DFT results

splitting of adsorbed MoBr3 into adsorbed MoBr2 and one bromine adatom on Si-terminated Mo3Si(110) with silicon predeposited at an areal density of 17.7 atoms/nm², 1.35 nm² cell by optB88-vdW//rev-vdW-DF2 (remark: the same calculation in rev-vdW-DF2 missed its lab check on clean surfaces' barriers; the surface itself rearranges; the search may have missed a lower arrangement of the layer) -> E_a,rev (from separately adsorbed products) 0.31 eV, change in apparent activation energy relative to the clean surface, both measured from the gas phase 0.16 eV
CH3CH2I* dissociation to CH2CH2I* + H* on C2H5/Ru(0001) with 4.9 C2H5 species/nm², 1.02 nm² cell by optB88-vdW//rev-vdW-DF2 (remark: the same calculation in rev-vdW-DF2 missed its lab check on clean surfaces' barriers; an adsorbed state may be short-lived; the layer has a lower arrangement that the search missed; the barrier may be too high, as the path starts above the reactants' lowest state; the search may have missed a lower arrangement of the layer) -> E_a,rev (from separately adsorbed products) 0.59 eV
reaction Si3H8* → SiH3SiH2* + SiH3* on Ni-terminated δ-Ni2Si(100) (axes b < a < c) precovered with 5.7 Cl per nm², 1.05 nm² cell by r²SCAN+rVV10//rev-vdW-DF2 (remark: the same calculation in rev-vdW-DF2 missed its lab check on clean surfaces' barriers; the layer rearranges into a higher form than its reference, and a lower one may exist; an adsorbate has partly split; only an estimate, as no saddle converged) -> E_a,rev (from separately adsorbed products) 2.60 eV
HI(ads) → H(ads) + I(ads) over Rh(111) at 9.9 nm⁻² CO precoverage, 1.01 nm² cell by RPBE//rev-vdW-DF2 -> E_a,rev (from separately adsorbed products) 1.61 eV
CH3CH2OH* → CH3CH2O* + H* on Cp-precovered Mo(110) (2.3 Cp/nm²), 1.75 nm² cell by RPBE//rev-vdW-DF2 -> E_a,rev (from separately adsorbed products) 1.69 eV
H loss from SiH3Cl* to give SiH2Cl* and H* on the Si-terminated (112) facet of tetragonal-phase MoSi2 already carrying 5.6 I adatoms per nm², 1.24 nm² cell by r²SCAN+rVV10//rev-vdW-DF2 (remark: the same calculation in rev-vdW-DF2 missed its lab check on clean surfaces' barriers; the surface itself rearranges; the layer rearranges into a higher form than its reference, and a lower one may exist; an adsorbed state may be short-lived; the search may have missed a lower arrangement of the layer) -> E_a,rev (from separately adsorbed products) 1.22 eV
elementary step SiH3CH3* → SiH2CH3* + H* on CoSi(100) (Co/Si termination) precovered with 1.9 cyclopentadienyl (Cp) per nm², 1.56 nm² cell by RPBE//rev-vdW-DF2 -> E_a,rev (from separately adsorbed products) 0.37 eV, transition-state level on the energy profile, with the gas-phase reactant as zero -0.27 eV
SiF4* → SiF3* + F* on a RuSi(110) slab (CsCl type, Ru/Si-terminated) with a preadsorbed Si coverage of 14.4 nm⁻², 0.97 nm² cell by optB88-vdW//rev-vdW-DF2 (remark: the same calculation in rev-vdW-DF2 missed its lab check on clean surfaces' barriers; the surface itself rearranges) -> E_a,rev (from separately adsorbed products) 1.28 eV
the reaction Cu(dmap)2* → Cu(dmap)* + dmap* on Al-terminated θ-CuAl2(001) precovered with 10.9 O per nm², 1.83 nm² cell, dmap: 1-dimethylamino-2-propoxide by rev-vdW-DF2 (remark: this method missed its lab check on clean surfaces' barriers; the surface itself rearranges; the layer rearranges into a lower form than its reference; the layer has a lower arrangement that the search missed; the layer rearranges into a higher form than its reference, and a lower one may exist) -> E_a,rev (from separately adsorbed products) 2.81 eV
SiH3CH3(a) → CH3(a) + SiH3(a) on Si-terminated TaSi2(10-12) with 3.9 adsorbed N(CH3)2 per nm², 1.53 nm² cell by rev-vdW-DF2 (remark: this method missed its lab check on clean surfaces' barriers; the surface itself rearranges; the layer rearranges into a higher form than its reference, and a lower one may exist; only an estimate, as no saddle converged) -> E_a,rev (from separately adsorbed products) 2.29 eV
WO2(ads) → WO(ads) + O(ads) on tetragonal WSi2(112) (Si termination, Si precoverage 16.9 nm⁻²), 1.24 nm² cell by r²SCAN+rVV10//rev-vdW-DF2 (remark: the same calculation in rev-vdW-DF2 missed its lab check on clean surfaces' barriers; the surface itself rearranges; the layer rearranges into a lower form than its reference; the layer has a lower arrangement that the search missed) -> E_a,rev (from separately adsorbed products) 1.18 eV
reaction CO* → C* + O* on Si-terminated NbSi2(10-12) precovered with 11.7 O per nm², 1.53 nm² cell by rev-vdW-DF2 (remark: this method missed its lab check on clean surfaces' barriers; the surface itself rearranges; the layer has a lower arrangement that the search missed; may include a further rebuilding of the surface) -> E_a,rev (from separately adsorbed products) 1.19 eV